First-principles data

Mn3LiS4F2 (P-3m1), chlorine replacing sulfur (Cl_{S}) (3-fold site), 1/12 substitution by rVV10 → N(E) within ~0.4 eV of E_F 0.410 states/eV per atom, spin polarization ratio near the Fermi energy 35.59 %, M_tot per cell 34.95 Bohr magnetons, maximum atom-resolved spin moment 4.022 Bohr magnetons
SnGeTe2 (Cmcm) by rVV10 (remark: doubtful: it relaxed to a cell whose proportions differ from the given one's by over 8%) → ΔE_f -0.13 eV per atom
Au2LaCa2, (101)-oriented film, thickness: approx. 8 Å, indexing: ordered cell, substitution: Mg for outermost Ca by r²SCAN → electron work function 3.07 eV
Ti2Zr3Hf3N8 (Cm) by r²SCAN+D3(BJ)-ATM → N(E) within ~0.4 eV of E_F 0.357 states/eV per atom
TaFeB4 (P6/mmm), (11-20) surface, 4.6 Å film by r²SCAN+rVV10 → magnetization M 0.30 μB/atom
Al3Cu4Ag (Pmma), cadmium replacing silver (Cd_{Ag}), 1/4 substitution by r²SCAN+SOC (remark: doubtful: it includes the strain energy of another functional's geometry) → substitution energy 0.32 eV
Y3PSe2, (10-10)-oriented film, approx. thickness: 14 Å, orientation: {211} (parent cubic basis), substitution: Sc for outermost Y by GGA-PBEsol → electron work function 3.64 eV
AlIn3Ag4Sr2 (P-4m2), neutral vacant strontium site (Va_{Sr}), 30-atom cell, chemical potentials of the pure elements by r²SCAN → E_form 3.05 eV
Cu4LaAsP2 (P4/nmm), neutral vacant lanthanum site (Va_{La}), 32-atom cell, chemical potentials of the pure elements by WC (remark: doubtful: it includes the strain energy of another functional's geometry) → E_form 4.30 eV
VMo2WSe8 (P3m1) by GGA-PBEsol → N(E) within ~0.4 eV of E_F 0.172 states/eV per atom, spin polarization ratio near the Fermi energy -11.62 %, maximum atom-resolved spin moment 1.086 Bohr magnetons
Zr12Si4O31F (Cm) by GGA-PBEsol (remark: doubtful: the moment doesn't fit the electron count, so bands are partly filled on this k-mesh) → maximum atom-resolved spin moment 0.148 Bohr magnetons
Rb2PdH2 (I4/mmm), (110) surface, 9.0 Å film by LDA → ionization energy 3.50 eV
Cs5H4Br (C2/m), (100) surface plane, thickness t = 13.2 Å by BEEF-vdW (remark: doubtful: it includes the strain energy of another functional's geometry) → surface energy 0.21 J m-2
La8As4PSe3 (R-3m), neutral vacant arsenic site (Va_{As}) (site 2 of 2), 32-atom host supercell by r²SCAN → N(E) within ~0.4 eV of E_F 0.428 states/eV per atom
Ni4NbP2 (P42/mnm) by HSE → computed energy gap 0.00 eV
CdPb5S6 (C2/m) by HSE → computed maximum gap around the Fermi energy 1.355 eV, computed energy of the lowest unoccupied state relative to the highest occupied state 1.355 eV
Ni4Zr3Si4 (Immm) by MACE-MPA-0 (machine-learned potential) → G_VRH 107.3 GPa, Hill Young's modulus E_H 265.4 GPa, maximum zone-centre vibrational frequency of the computational cell 381.4 cm-1, Poisson's ratio (Hill) 0.237, polycrystalline longitudinal elastic wave velocity v_l 6.916 km s⁻¹, transverse wave speed c_T in a polycrystalline solid 4.062 km s⁻¹
Ag2Ba (P6/mmm), (11-20) surface plane, thickness t = 14.4 Å by GGA-PBEsol → electron work function 3.03 eV
Ag3BrI2 (Imm2), (100) surface, 11.3 Å film by TASK → ionization energy 6.12 eV
ZnMg4Sr5 (P4/mmm), mercury replacing zinc (Hg_{Zn}), 1/4 substitution by GGA-PBEsol → N(E) within ~0.4 eV of E_F 0.842 states/eV per atom
PdRh2 (I4/mmm) by BLYP → N(E) within ~0.2 eV of E_F 1.808 states/eV per atom, ⟨v_F⟩ 3.295 10⁵ m/s
Ga2Pt2SrBa (P-3m1) by PET-OMAD-S (machine-learned potential) (remark: without LO-TO splitting) → highest Γ-point phonon frequency 201 cm-1
wurtzite InP (P63mc), Hg substituting for In, 1 in 24 by HSE (remark: doubtful: it includes the strain energy of another functional's geometry) → substitution energy 1.93 eV
Ca3LiSbO6 (R-3c) by PBEsol+D3(BJ) → computed maximum gap around the Fermi energy 3.710 eV, computed energy of the lowest unoccupied state relative to the highest occupied state 3.710 eV
InGa4As5 (I-4m2), (100) surface, 8.1 Å film by HSE → computed energy gap 1.57 eV; vs measured: Ga0.8In0.2As (alloy, F-43m): band gap 1.13 eV (film, 300 K, direct, epitaxial single crystal on (100) GaAs, n = 1e17 to 1e18 cm-3, electroreflectance)
EuCl2 (Pnma), (010) surface, 6.6 Å film by HSE03 → computed energy gap 3.10 eV
Al3Ga3PAs5 (P1), neutral vacant gallium site (Va_{Ga}) (site 2 of 3), 24-atom host supercell by r²SCAN (remark: doubtful: the moment doesn't fit the electron count, so bands are partly filled on this k-mesh) → M_tot per cell 0.667 Bohr magnetons, maximum atom-resolved spin moment 0.241 Bohr magnetons
TiHf2SiC4 (P3m1), (11-20) surface plane, thickness t = 8.5 Å by optB88-vdW → electron affinity (EA) 2.77 eV
TlHBr2 (I4/mcm), (100) surface plane, thickness t = 3.7 Å by HISS (remark: doubtful: it includes the strain energy of another functional's geometry) → surface energy 0.12 J m-2
Zn2Cu4Y (I4/mmm), (101) surface plane, thickness t = 3.9 Å by r²SCAN → mean nearest-neighbour distance 2.493 angstrom, vertical distance between the film's topmost and bottommost nuclei 2.256 angstrom, min. internuclear distance 2.383 angstrom
SnB2O3F2 (P31m) by HISS → computed minimum direct band gap 6.491 eV
MgLiCl2Br (P21/m), (001) surface plane, thickness t = 9.0 Å by HISS+SOC → electron affinity (EA) 2.57 eV